[DFT (PBEsol)] TiCuAl2 (Pmn21), (100) surface, 4.1 Å film: average nearest-neighbor distance ⟨dNN⟩ = 2.515 Å, extent of the slab's atomic coordinates along the surface normal = 2.413 Å, smallest interatomic separation = 2.496 Å
[r2SCAN meta-GGA] VMoNi4 (C2/m), (110) surface, 9.8 Å film (remark: doubtful: it includes the strain energy of another functional's geometry): specific surface energy = 3.06 J/m^2
[SCAN] orthorhombic Sn₂AsBr (Pmn2₁, no. 31), nanosheet, 1 layer: electron affinity = 4.63 eV
[SevenNet-l3i5+D3(BJ) (machine-learned potential)] rutile-type SiO₂, (100) slab, 14.7 Å film: specific surface energy = 1.55 J/m^2 [experiment: SiO2 (phase not stated): mean surface energy 0.287 J/m²]
[DFT (PBEsol)] Sn2GeSeTe2 (P3m1), (11-20) surface, 4.3 Å film: valence band maximum below the vacuum level = 4.82 eV
[DFT (PBEsol)] GeSb2SeTe3, neutral Se vacancy in a sheet, 28-atom cell: distance between the outermost atomic planes = 10.57 Å, mean outward relaxation of the nearest neighbours around the defect = -0.066 Å, displacement d_max of the most displaced host atom = 0.192 Å
[SevenNet-0 (machine-learned potential)] Mg2SiGeO6 (Cm): B0 = 105 GPa
[r2SCAN meta-GGA] antifluorite Rh₂P (remark: doubtful: it includes the strain energy of another functional's geometry): E_form = -0.79 eV atom⁻¹
[DFT (PBEsol)] tetragonal FeRuZnGe (I4/mmm, no. 139): net magnetization = 0.37 μB per atom
[DFT (PBEsol)] L10 PdAu (P4/mmm, no. 123): average band velocity magnitude at EF = 5.040 10⁵ m/s
[r2SCAN+SOC] orthorhombic MoPt₂Si₃ (Pmc2₁, no. 26), aluminum-on-silicon substitution (AlSi) (next to 1 Mo, 5 Pt and 2 Si), 1 in 12: electronic density of states near the Fermi level (within about 0.4 eV) = 0.186 states/eV per atom
[PBE+D3(BJ)] hexagonal GaS (P6̄m2, no. 187), nanosheet, 4 layers: electron affinity = 3.98 eV
[revPBE+D3] SnGeS2Te2, sheet (remark: doubtful): E_vac − EF = 5.03 eV
[DFT (PBE)] NaCrSe₂, (112̄0) slab, about 8 Å thick (on the ordered crystal's own axes), with Hg for the outermost Na: electron affinity = 4.94 eV
[RPBE] rhombohedral InGaNAs (R3m, no. 160), neutral nitrogen monovacancy (VN), 28-atom cell (remark: doubtful): electronic density of states near the Fermi level (within about 0.4 eV) = 0.186 states/eV per atom
[PET-OMat-S (machine-learned potential)] tetragonal Zr₂Ni (I4/mcm, no. 140), (101) slab, 8.0 Å film: specific surface energy = 1.63 J/m^2